Calculations on the reaction [C2H3O2]* + Ru(EtCp)(dmpd) → dmpd* + [C2H3O2]Ru(EtCp)* (Ru(EtCp)(dmpd) = (2,4-dimethylpentadienyl)(ethylcyclopentadienyl)ruthenium) at a full inhibitor layer of acetic acid (bound by AcOH → C2H3O2* + ½ H2; 5.6 per nm²) on clean TiN (100) facet (10 Pa gas pressure, 1.78 nm² cell) with transition-state theory on r2SCAN+rVV10 (remark: not checked against measurements; from a constrained structure, not a true saddle; its electronic state is in doubt; with estimated vibrations) yield an Arrhenius activation energy of the reaction from the adsorbed state at 250 °C of 5.60 eV, a log10 of the prefactor of the reaction from the adsorbed state in s⁻¹ at 250 °C of 13.6 and a base-10 logarithm of the unimolecular rate constant from the adsorbed state in s⁻¹ at 250 °C of -40.4.
With DFT-r2SCAN, we obtain for a C interstitial in m-ZrO$_2$ (q = +2) an O Bader charge averaged over 2 atoms located 1.3 Å from the center of the defect of -1.31 e, a Bader charge on a single Zr atom at 2.4 Å from the defect centre of 2.63 e, a Bader charge on a single O atom at 2.4 Å from the defect centre of -1.33 e, a Bader charge on a single O atom at 2.5 Å from the defect centre of -1.28 e, a Bader charge on a single O atom at 2.6 Å from the defect centre of -1.28 e and a Bader charge on a single Zr atom at 2.6 Å from the defect centre of 2.62 e.
Calculations on zinc blende AlN with Be on 16.7% of the cation sites and Hf on 16.7% of the cation sites (stress-free, one quasi-random Al32Be8Hf8N48 cell) with r2SCAN+rVV10 (remark: not checked against measurements) yield a cell parameter a of 4.406 Å.
Calculations on gaseous IrF2Cl (name: chlorodifluoroiridium) with B2GP-PLYP-D3(BJ)//ωB97X-D3(BJ) (remark: not checked against measurements; a ground state's spin is unsure) yield a first adiabatic ionization energy of 10.32 eV, an adiabatic EA of 3.11 eV and a vertical electron detachment energy of the anion of 3.37 eV.
With DFT-r2SCAN, we obtain for an O atom (bonded to 3 In and 1 Zn; 2.77 Å from the defect) at interstitial H (charge -1; as H on metal; nearest metals In at 1.9 Å, In at 1.9 Å, Zn at 3.5 Å, Zn at 3.5 Å and In at 3.6 Å) in amorphous indium gallium zinc oxide with an atomic ratio of In:Ga:Zn = 4:2:3 (remark: such values missed their lab check; a learned potential made the glass; usually not the lowest form at this charge; includes a lasting rearrangement of the glass) a ¹⁷O quadrupolar coupling constant C_Q of 4.16 MHz and an EFG tensor asymmetry of 0.18.
With PBEsol ΔSCF on r2SCAN+rVV10 geometries, we obtain for a surface Hf atom (bonded to 6 O, and to O of the adsorbate; 1.3 Å below the adsorbate-free surface's top heavy atom) beside intact adsorbed H2O on bare (-111) surface of monoclinic HfO$_2$ (adsorbate coverage of 0.76 per nm²) (remark: its lab check passed, but had no case like this; at best metastable, as a reacted form is lower; less sure for a transition metal in a compound) a XPS chemical shift of Hf 4f7/2 from the substrate component of 0.08 eV.
Calculations on O on B's site beside an adatom of H in free-standing monolayer h-BN with r2SCAN+rVV10+SOC (remark: the same atoms are lower as another defect; the conduction band edge is a weakly bound state; such values missed their lab check) yield a (+/0) charge transition level below the CBM of 5.73 eV and a (0/-) charge transition level below the CBM of 1.74 eV.
Calculations on the reaction O-H* + Ru(tmm)(CO)3 → O-Ru(CO)3(tmm·H)* (Ru(tmm)(CO)3 = tricarbonyl(trimethylenemethane)ruthenium) at a full inhibitor layer of acetylacetone (enol) (bound by Hacac + OH* → C5H7O2* + H2O; 3.1 per nm²) on OH-terminated amorphous Ta$_2$O$_5$ (4.7 OH nm⁻²) (10 Pa gas pressure, 1.27 nm² cell) with transition-state theory on rev-vdW-DF2//r2SCAN+rVV10 (remark: not checked against measurements; one patch of a glass that a learned potential made; the slab has a lower form; with estimated vibrations) yield an Arrhenius activation energy of the reaction from the adsorbed state at 250 °C of 1.80 eV, a base-10 logarithm of the unimolecular rate constant from the adsorbed state in s⁻¹ at 250 °C of -4.4, a log10 of the rate constant of the reverse reaction in s⁻¹ at 250 °C of 4.9 and a log10(r$_{fwd}$ / s⁻¹) per site at 250 °C, reverse reaction neglected of -12.8.